optB88-vdW//r2SCAN+rVV10 gives the reaction MoOCl(μ-O)* + H2 → MoHCl(OH)(μ-O)* on Si(100)-(2×1), with one H on each dimer atom, carrying the product of Si-H* + MoO2Cl2 → Si-MoO2Cl* + HCl (with one of its O inserted into a bond of the surface) (1.18 nm² supercell) (remark: not checked against measurements; a barrierless path may exist; a spin crossing wasn't calculated; a structure isn't fully relaxed; its electronic state is in doubt; the path was followed in a higher electronic state; the precursor's own reaction is doubtful) an ETS relative to the separated reactants of 1.07 eV. rev-vdW-DF2//r2SCAN+rVV10 predicts that the reaction Ru(tmm)(CO)3 → Ru(tmm)(CO)2* + CO* (Ru(tmm)(CO)3 = tricarbonyl(trimethylenemethane)ruthenium) at a full inhibitor layer of pinacolborane (bound by HBpin → HBpin*; 2.2 per nm²) on TiN(100) (clean surface) (1.78 nm² supercell) (remark: not checked against measurements; from a constrained structure, not a true saddle) has an ETS relative to the separated reactants of 1.06 eV, a reaction barrier from the adsorbed state of 1.39 eV and a ΔETS = ETS(with inhibitor) − ETS(without inhibitor), best site on each surface of 1.36 eV. r2SCAN+rVV10 gives the reaction Ru(tmm)(CO)3 → Ru(tmm)(CO)2* + CO* (Ru(tmm)(CO)3 = tricarbonyl(trimethylenemethane)ruthenium) at a full inhibitor layer of isopropanol (bound by iPrOH → C3H7O* + ½ H2; 3.4 per nm²), less one molecule per cell, on bare Cu(111) (1.48 nm² cell) (remark: not checked against measurements; the inhibitors move aside, over an unknown barrier; the top may be a constrained point on the way into the layer) an ETS relative to the separated reactants of -0.03 eV and a ΔETS = ETS(with inhibitor) − ETS(without inhibitor), best site on each surface of 0.59 eV. rev-vdW-DF2//r2SCAN+rVV10 predicts that the reaction O-H* + HfCl4 → O-HfCl3* + HCl at a full inhibitor layer of 3-hexyne (bound by hexyne + H* → C6H11*; 2.8 per nm²) on w-CoO(0001) with a bridging OH density of 5.7 × 10¹⁴ cm⁻² (Co native oxide model) (1.40 nm² supercell) (remark: not checked against measurements; from a constrained structure, not a true saddle; the true top may be higher; this method nearly closes the oxide's gap) has an ETS relative to the separated reactants of 0.53 eV, a reaction barrier from the adsorbed state of 0.84 eV and a ΔETS = ETS(with inhibitor) − ETS(without inhibitor), best site on each surface of 2.58 eV. optB88-vdW//r2SCAN+rVV10 predicts that the reaction [C6H5N]H* + Hf(NMe2)4 → [C6H5N]Hf(NMe2)3* + HNMe2 (Hf(NMe2)4 = tetrakis(dimethylamido)hafnium) at a full inhibitor layer of aniline (bound by aniline → C6H6N* + ½ H2; 2.7 per nm²), less one molecule per cell, on bare W(110) (1.48 nm² cell) (remark: not checked against measurements; its electronic state is in doubt) has an ETS relative to the separated reactants of -0.54 eV and a reaction barrier from the adsorbed state of 0.63 eV. rev-vdW-DF2//r2SCAN+rVV10 predicts that the reaction O-[C6H15Si]* + Ru(EtCp)2 → O-Ru(EtCp)* + [C6H15Si]EtCp (Ru(EtCp)2 = bis(ethylcyclopentadienyl)ruthenium) at a full inhibitor layer of (tert-butyl)(dimethylamino)dimethylsilane (bound by SiMe2(tBu)(NMe2) + H* → SiC6H15* + C2H7N; 2.1 per nm²) on a-SiO2 with an OH site density of 4.1 sites/nm² (1.45 nm² supercell) (remark: not checked against measurements; from a constrained structure, not a true saddle; one patch of a glass that a learned potential made; the slab has a lower form) has an ETS relative to the separated reactants of 5.36 eV and a reaction barrier from the adsorbed state of 6.13 eV. r2SCAN+rVV10 predicts that the reaction Ru(tmm)(CO)3 → Ru(tmm)(CO)3* (between the inhibitors; Ru(tmm)(CO)3 = tricarbonyl(trimethylenemethane)ruthenium) at a full inhibitor layer of acetone (bound by acetone → C3H5O* + ½ H2; 4.4 per nm²), less one molecule per cell, on bare Ru(0001) surface (1.57 nm² supercell) (remark: not checked against measurements; a lower path may exist; the inhibitors move aside, over an unknown barrier; the top may be a constrained point on the way into the layer) has an ETS relative to the separated reactants of -0.03 eV and a reaction barrier from the adsorbed state of 0.66 eV. r2SCAN+rVV10 gives the reaction [C4H9S]* + MoO2Cl2 → Cl* + [C4H9S]MoO2Cl at a full inhibitor layer of butanethiol (bound by BuSH → C4H9S* + ½ H2; 7.0 per nm²) on bare Rh(111) surface (0.99 nm² supercell) (remark: not checked against measurements; a lower path may exist; an inhibitor lifts off the surface, over an unknown barrier; from a constrained structure, not a true saddle; includes a rearrangement of the surface; r2SCAN+rVV10's magnetism here may be an artefact) an ETS relative to the separated reactants of 4.38 eV and a reaction barrier from the adsorbed state of 4.91 eV. r2SCAN+rVV10 gives the reaction O-H* + ZnEt2 → O-ZnEt* + C2H6 (ZnEt2 = diethylzinc) at a full inhibitor layer of (dimethylamino)trimethylsilane (bound by SiMe3(NMe2) + H* → SiC3H9* + C2H7N; 2.5 per nm²) on a-HfO2 with an OH site density of 6.7 sites/nm² (1.19 nm² supercell) (remark: not checked against measurements; one patch of a glass that a learned potential made) an ETS relative to the separated reactants of -0.10 eV, a reaction barrier from the adsorbed state of 0.56 eV, a ΔETS = ETS(with inhibitor) − ETS(without inhibitor), best site on each surface of 0.36 eV, a reaction energy before product desorption, relative to the separated reactants of -1.87 eV and a ΔEr for non-interacting reactants going to non-interacting products of -1.65 eV. r2SCAN+rVV10 gives the reaction HfCp(OMe)3 → C8H13HfO3* + H* (by C-H scission, with the H going to the surface's N; HfCp(OMe)3 = (cyclopentadienyl)trimethoxohafnium) on bare cubic-phase TaN(100) with a distortion (1.54 nm² supercell) (remark: this method missed its lab check on barriers; a structure isn't fully relaxed; the ideal slab's distortion is peculiar to this cell) an ETS relative to the separated reactants of -3.29 eV. HSE06-D3(BJ)//r2SCAN+rVV10 gives the reaction Hf(NMe2)4 → Hf(NMe2)3* + NMe2* (Hf(NMe2)4 = tetrakis(dimethylamido)hafnium) at a full inhibitor layer of 3-hexyne (bound by hexyne + H* → C6H11*; 2.7 per nm²), less one molecule per cell, on amorphous MoO3 with 4.1 OH/nm² (model of the native oxide on Mo) (1.46 nm² supercell) (remark: not checked against measurements; a surface atom is drawn up, over an unknown barrier; from a constrained structure, not a true saddle; one patch of a glass that a learned potential made) an ETS relative to the separated reactants of -0.65 eV and a ΔETS = ETS(with inhibitor) − ETS(without inhibitor), best site on each surface of 0.16 eV. rev-vdW-DF2//r2SCAN+rVV10 gives the reaction C5H7O2* + H2O → Hacac + OH* at a full inhibitor layer of acetylacetone (enol) (bound by Hacac → C5H7O2* + H*; 2.6 per nm²) on bare C54-TiSi2(001) (1.57 nm² cell) (remark: r2SCAN+rVV10 missed its lab check on layers' densities and losses; the slab has a lower form) an ETS relative to the separated reactants of 0.10 eV and a ΔEr for non-interacting reactants going to non-interacting products of 1.33 eV. r2SCAN+rVV10 predicts that the reaction O-H* + HfCl4 → O-HfCl3* + HCl at a full inhibitor layer of 3-hexyne (bound by hexyne + H* → C6H11*; 2.8 per nm²) on Cu2O(100) slab with 5.6 bridge-bonded OH per nm² (native Cu oxide model) (1.43 nm² supercell) (remark: not checked against measurements; a higher saddle may lie on the way; an unconfirmed saddle) has an ETS relative to the separated reactants of -0.66 eV, a reaction barrier from the adsorbed state of 0.84 eV and a ΔETS = ETS(with inhibitor) − ETS(without inhibitor), best site on each surface of 0.26 eV. r2SCAN+rVV10 gives the reaction N-H* + Ru(EtCp)2 → N-Ru(EtCp)* + EtCpH (Ru(EtCp)2 = bis(ethylcyclopentadienyl)ruthenium) at a full inhibitor layer of phenol (bound by phenol → C6H5O* + H*; 1.7 per nm²), less one molecule per cell, on amorphous Si3N4 with surface densities of 4.3 NH2 and 4.3 NH per nm² (1.16 nm² supercell) (remark: not checked against measurements; an unconfirmed saddle; its edge-sharing tetrahedra may be unusually reactive; one patch of a glass that a learned potential made; the slab has a lower form) an ETS relative to the separated reactants of 1.27 eV, a reaction barrier from the adsorbed state of 2.48 eV and a ΔETS = ETS(with inhibitor) − ETS(without inhibitor), best site on each surface of -0.34 eV. rev-vdW-DF2//r2SCAN+rVV10 predicts that the reaction MoO2Cl2 → MoOCl2* + O* at a full inhibitor layer of CF3C2H4SH (bound by CF3C2H4SH → C3H4SF3* + ½ H2; 5.9 per nm²) on bare Mo(110) surface (1.54 nm² supercell) (remark: not checked against measurements; the top may be a constrained point on the way into the layer) has an ETS relative to the separated reactants of 3.94 eV and a ΔETS = ETS(with inhibitor) − ETS(without inhibitor), best site on each surface of 8.58 eV.